Simulation summary

Calculations on the point defect Oᵢ in α-aluminum oxide (space group R3̄c) (charge -1, spin 1/2, about C2 symmetry, nucleus: Al with 6 O at 1.84 to 2.06 Å, 1.84 Å from the atom with the most spin, mean of 2 alike) with HSE06 (remark: this charge is never the stable one; the isotropic part lacks core polarization) yield a ²⁷Al isotropic hyperfine coupling constant of -12.8 MHz and a ²⁷Al dipolar hyperfine coupling b (A∥ = a_iso + 2b) of 0.76 MHz.
With PBEsol on HSE06 geometries, we obtain for the point defect Al_{N} in wurtzite aluminum nitride (space group P6₃mc) (charge -1, spin 1/2, about Cs symmetry, nucleus: Al with 3 N at 1.87 to 1.91 Å and 1 Al at 2.27 Å, 2.27 Å from the atom with the most spin, mean of 2 alike) (remark: the isotropic part lacks core polarization) a ²⁷Al isotropic hyperfine coupling constant of 193 MHz and a ²⁷Al dipolar hyperfine coupling b (A∥ = a_iso + 2b) of 19.9 MHz.